When LaIr$_{4}$Ge$_{2}$ [P4$_{2}$/mnm, #136] is calculated with DFT-r2SCAN, the Fermi-level density of states is 0.41 per eV per atom.
We ran DFT-r2SCAN on ScNi$_{2}$In$_{2}$ [P$\bar{3}$m1, #164] and found that its Fermi-level density of states is 0.34 per eV per atom.
When Sc$_{6}$MnCo$_{2}$ [Immm, #71] is calculated with DFT-r2SCAN, the Fermi-level density of states is 0.90 per eV per atom.
We ran DFT-r2SCAN on Sc$_{2}$Rh$_{3}$Al [P4/mmm, #123] and found that its Fermi-level density of states is 0.26 per eV per atom.
We ran DFT-r2SCAN on Sc3N2 [P-3m1] and found that its Fermi-level density of states is 0.32 per eV per atom.
We ran DFT-r2SCAN on SrLaZn4 [P6/mmm] and found that its Fermi-level density of states is 0.96 per eV per atom.
When InTi$_{3}$N$_{2}$ [P6$_{3}$/mmc, #194] is calculated with DFT-r2SCAN, the Fermi-level density of states is 0.54 per eV per atom.
We ran DFT-r2SCAN on Rb2MnIr3O12 [R-3m] and found that its Fermi-level density of states is 0.46 per eV per atom.
We ran DFT-r2SCAN on V6IrSi [Pm-3] and found that its Fermi-level density of states is 1.04 per eV per atom.
When LiBa$_{4}$Y$_{2}$Cu$_{5}$O$_{14}$ [Fmm2, #42] is calculated with DFT-r2SCAN, the Fermi-level density of states is 0.19 per eV per atom.
We ran DFT-r2SCAN on Y6GaS4 [Cmcm] and found that its Fermi-level density of states is 0.49 per eV per atom.
When Eu2NiRhIn4 [Amm2] is calculated with DFT-r2SCAN, the Fermi-level density of states is 0.72 per eV per atom.